Simulation summary

Mn-Pt-Cu-Ag compound Mn<sub>4</sub>Pt<sub>2</sub>CuAg (C222, orthorhombic) by PBEsol (remark: not the ground state) => mixing enthalpy with respect to I-4m2 Mn<sub>2</sub>PtCu and I-4m2 Mn<sub>2</sub>PtAg 12.19 meV atom⁻¹, isotropic Poisson ratio (VRH) 0.322, polycrystalline longitudinal sound velocity 4.465 km/s, transverse acoustic velocity v<sub>T</sub> in polycrystalline form 2.289 km/s, Θ<sub>D</sub> (elastic) 316.1 K